At the r2SCAN meta-GGA level, hexagonal intermetallic LuIrSn [P-62m] shows a net magnetic moment μ of 0.00 Bohr magnetons per atom. According to r2SCAN meta-GGA, hexagonal sodium magnesium platinum silicide (NaMgPtSi) [P63mc] has a net magnetic moment μ of 0.00 Bohr magnetons per atom. At the r2SCAN meta-GGA level, monoclinic barium molybdenum oxide (Ba3MoO6) [P21/c] shows a net magnetic moment μ of 0.00 Bohr magnetons per atom. At the r2SCANh level, rhombohedral titanium vanadium fluoride (TiVF6) [R-3] shows a net magnetic moment μ of 0.38 Bohr magnetons per atom. At the r2SCAN+rVV10 level, monoclinic Cu2SiSe3 [Cc] shows a net magnetic moment μ of 0.00 Bohr magnetons per atom. At the r2SCAN+rVV10 level, trigonal intermetallic La2Ru2Be3 [P-3m1] shows a net magnetic moment μ of 0.00 Bohr magnetons per atom. According to r2SCAN meta-GGA, rhombohedral Li2GeTeO6 [R3] has a net magnetic moment μ of 0.00 Bohr magnetons per atom. At the r2SCAN meta-GGA level, Na2Ni12As7 [P-6] shows a net magnetic moment μ of 0.00 Bohr magnetons per atom. At the r2SCAN+D4 level, orthorhombic nitrogen dioxide [Cmc21] shows a net magnetic moment μ of 0.00 Bohr magnetons per atom. At the r2SCAN meta-GGA level, tetragonal BeSiO3 [P4122] shows a net magnetic moment μ of 0.00 Bohr magnetons per atom. According to r2SCAN meta-GGA, orthorhombic barium metaplumbate has a net magnetic moment μ of 0.00 Bohr magnetons per atom. According to r2SCAN meta-GGA, tetragonal magnesium titanium hydride (MgTiH4) [P4/mmm] has a net magnetic moment μ of 0.00 Bohr magnetons per atom. According to DFT (PBE), orthorhombic silver copper oxide (AgCuO2) [Pmmm] has a net magnetic moment μ of 0.00 Bohr magnetons per atom. According to r2SCAN meta-GGA, monoclinic intermetallic Sc2MgHf6 [C2/m] has a net magnetic moment μ of 0.00 Bohr magnetons per atom. According to r2SCAN+rVV10, CaNi2GaO6 [C2] (remark: the magnetic order is undecided) has a net magnetic moment μ of 0.10 Bohr magnetons per atom. At the r2SCAN meta-GGA level, hexagonal intermetallic KPd3Pb5 [P6/mmm] shows a net magnetic moment μ of 0.00 Bohr magnetons per atom. According to r2SCAN meta-GGA, Ca2MgMn2As2O2 [R-3m] has a net magnetic moment μ of 0.00 Bohr magnetons per atom. At the r2SCAN+rVV10 level, rhombohedral cesium rubidium tin oxide (CsRbSn2O3) [R-3m] shows a net magnetic moment μ of 0.00 Bohr magnetons per atom. According to r2SCAN+U, orthorhombic sodium iron oxide (Na2Fe2O5) [Pbam] has a net magnetic moment μ of 0.00 Bohr magnetons per atom. According to r2SCAN meta-GGA, LiCdPO4 [Pna21] has a net magnetic moment μ of 0.00 Bohr magnetons per atom. According to r2SCAN meta-GGA, hexagonal iron cobalt phosphide (FeCoP) [P-62m] (remark: the magnetic order is undecided) has a net magnetic moment μ of 0.74 Bohr magnetons per atom. At the r2SCAN meta-GGA level, Ni2TiSn [Fm-3m] shows a net magnetic moment μ of 0.00 Bohr magnetons per atom. According to r2SCAN meta-GGA, orthorhombic silver cadmium iron selenide (Ag2CdFe2Se5) [Cmc21] has a net magnetic moment μ of 0.00 Bohr magnetons per atom. According to r2SCAN meta-GGA, orthorhombic PbBiO2F [Pmn21] has a net magnetic moment μ of 0.00 Bohr magnetons per atom. At the r2SCAN meta-GGA level, Sc2IrO6 [P312] shows a net magnetic moment μ of 0.00 Bohr magnetons per atom. According to r2SCAN meta-GGA, orthorhombic intermetallic Yb2NiCu [Amm2] has a net magnetic moment μ of 0.00 Bohr magnetons per atom. According to r2SCAN meta-GGA, trigonal palladium platinum telluride (PdPtTe4) [P-3m1] has a net magnetic moment μ of 0.00 Bohr magnetons per atom. At the r2SCAN meta-GGA level, tetragonal intermetallic WFeCo4Ga2 [I41/amd] shows a net magnetic moment μ of 1.00 Bohr magnetons per atom. At the r2SCAN+U level, Ca4NiO5 [R-3m] (remark: the magnetic order is undecided) shows a net magnetic moment μ of 0.20 Bohr magnetons per atom. According to r2SCAN+U, Ag2NiPdF6 [R-3] has a net magnetic moment μ of 0.00 Bohr magnetons per atom. According to r2SCAN meta-GGA, trigonal silver cadmium oxide (Ag5Cd2O6) [P-31m] has a net magnetic moment μ of 0.21 Bohr magnetons per atom. According to r2SCAN meta-GGA, orthorhombic gadolinium scandium sulfide (GdScS3) [Pnma] has a net magnetic moment μ of 0.00 Bohr magnetons per atom.